First-principles data

- Si$_3$Ge:In (P-4m2, [In] = 3.8×10²⁰ cm⁻³, 1.04% of Si sites), ordered alloy, periodic array of neutral dopants, site beside 2 Si and 2 Ge, at the undoped r2SCAN lattice, site symmetry mm2, no spin-orbit coupling: r²SCAN (remark: the same calculation in HSE06 missed its lab check; another form is close in energy, and other methods may prefer it) optical effective mass m*$_{opt}$ (undoped host, rigid bands, same hole concentration) 0.324 m₀, unscreened plasma energy E$_p$ for an equal density of holes in the frozen band structure of the undoped crystal 1.27 eV
- 4H-SiC (P63mc) with Sb on 2.78% of the Si sites (1.3×10²¹ cm⁻³), periodic array of neutral dopants, site beside 4 C (quasi-cubic), at the undoped r2SCAN lattice, site symmetry 3m, no spin-orbit coupling: r²SCAN (remark: the same calculation in HSE06 missed its lab check; another form is close in energy, and other methods may prefer it) optical effective mass of the undoped host in the rigid-band approximation at the same electron concentration 0.443 m₀, unscreened ħω_p (undoped host, rigid bands, same electron concentration) 2.04 eV